DFT results

ordered NaIn0.4Ga0.6O2 (C2/m), (11-1) facet / r2SCAN / surface energy γ: 0.93 J m⁻²